HSE06+D3(BJ) run on NbVS3Te in P3m1 finished: mean density of states in a window of roughly ±0.2 eV centred on EF = 0.286 states/eV per atom, spin polarisation of the electronic states near the Fermi level = 68.18 %, largest on-site spin moment = 1.024 Bohr magnetons